Relaxed structures from a DFT study of the gas-phase protolysis Ir(hfac)(CO)2 + CH3OH → Ir(CH3O)(CO)2 + Hhfac; Hhfac: hexafluoroacetylacetone (enol), hfac: hexafluoroacetylacetonate

They can include metastable forms and fragments. Learned potentials proposed many of the starting structures.

The products' complex (8 C, 6 F, 5 H, 1 Ir and 5 O atoms, singlet), relaxed in ωB97X-D3(BJ):
25
pbc="F F F"
Ir 0.515 1.093 0.379
C 1.395 2.609 -0.389
O 1.834 3.518 -0.912
C -0.516 2.245 1.462
O -1.044 2.948 2.187
O -0.823 -0.273 -1.841
C -1.157 0.194 -0.625
C -0.89 -0.541 0.593
H -1.554 -0.379 1.445
C -0.288 -1.883 0.499
O 0.032 -2.443 -0.527
C -0.067 -2.601 1.857
F 0.685 -1.84 2.672
F -1.258 -2.796 2.464
F 0.526 -3.779 1.702
C -2.416 1.063 -0.758
F -2.891 1.45 0.441
F -2.183 2.16 -1.488
F -3.383 0.357 -1.36
C 2.784 0.015 -1.246
H 2.381 0.247 -2.251
H 3.413 -0.887 -1.336
H 3.439 0.851 -0.933
O 1.753 -0.242 -0.327
H -0.286 -1.088 -1.709
